First-principles data

Within PBEsol, ordered Mg0.5CdZn0.5CoO3 in Cm, #8 (remark: doubtful: it includes the strain energy of another functional's geometry) is found to have a formation energy referenced to the Cm phases of MgCd2Zn3O6 and MgCd2Co3O6 of 10.01 meV/atom.